Simulation summary

Within r2SCAN meta-GGA, Mg<sub>7</sub>Zn<sub>2</sub>Ga<sub>2</sub> [#12] is found to have an absorption of a small sphere in water (400 to 700 nm) of 6.5 μm²/μm³ and an absorption of a small sphere in water (700 to 1350 nm) of 1.7 μm²/μm³.